First-principles data

rubidium molybdenum oxide RbMo3O9 (No. 5) | HSE | ΔEf: -1.93 eV per atom
Ba2Ni2CuN2 (Cmce) | r²SCAN | ΔEf: -0.46 eV per atom
NaCaYMgCo3Si3 (P4/nmm) | r²SCAN+rVV10 | ΔEf: -0.51 eV per atom
Na23Sb7S32 (C2) | r²SCAN | ΔEf: -0.90 eV per atom
LiLaCdTeO6 (No. 7) | HSEsol | ΔEf: -2.01 eV per atom
LiPtIn2 intermetallic (No. 225) | r²SCAN+rVV10 | ΔEf: -0.59 eV per atom
PbO (lead monoxide) (No. 129) | r²SCAN | ΔEf: -1.24 eV per atom; vs experimental value: formation enthalpy -219 kJ/mol (litharge, 298 K)
LiGdHg10Se4S8 (P1) | r²SCAN+rVV10 | ΔEf: -0.45 eV per atom
beta-titanium tribromide (No. 193) | r²SCAN+rVV10 | ΔEf: -1.44 eV per atom; vs experimental value: TiBr3 (phase not stated): formation enthalpy -548.5 kJ/mol (298 K)
hafnium titanium nitride HfTi7N8 (No. 225) | r²SCAN | ΔEf: -1.92 eV per atom
Bi2Se3 (bismuth(III) selenide) (No. 150) | vdW-DF3-opt2 | ΔEf: -0.36 eV per atom; vs experimental value: Bi2Se3 (R-3m): formation enthalpy -33.5 kcal/mol (298 K, high-temperature calorimetry)
hafnium titanium vanadium nitride Hf2Ti7VN10 (No. 6) | r²SCAN | ΔEf: -1.85 eV per atom
strontium platinum oxide SrPtO3 (No. 62) | r²SCAN+rVV10 | ΔEf: -1.75 eV per atom
CuScW2O8 (C2/c) | r²SCAN | ΔEf: -2.43 eV per atom
Y8GeSi7 (No. 5) | r²SCAN | ΔEf: -0.91 eV per atom
Ti2MoCu intermetallic (No. 123) | r²SCAN | ΔEf: -0.13 eV per atom
OsSi22O44(PO4) (No. 5) | r²SCAN | ΔEf: -2.85 eV per atom
Li2TeO4 (lithium tellurate) (No. 91) | r²SCAN | ΔEf: -1.70 eV per atom
cesium lanthanum telluride CsLaTe4 (No. 125) | r²SCAN+rVV10 | ΔEf: -1.22 eV per atom
CuGeAsTe (C2/m) | r²SCAN | ΔEf: -0.06 eV per atom
potassium graphite (KC8) | r²SCAN+rVV10 | ΔEf: -0.04 eV per atom; vs experimental value: formation enthalpy -7.8 kcal/mol (298 K)
Ge2Si13 (No. 11) | HSE | ΔEf: 0.02 eV per atom
K3SrTeBr3 (No. 123) | r²SCAN+rVV10 | ΔEf: -1.97 eV per atom
cobalt zirconium germanide Co2ZrGe (No. 194) | r²SCAN | ΔEf: -0.38 eV per atom